| Formula | Space group | System | Theory | γ_surf [J m-2] |
|---|---|---|---|---|
| Zr₆ON₂ (010) surface | Pnnm, No. 58 | terminated by 3 Zr over ON₂ | r2SCAN | 2.37 |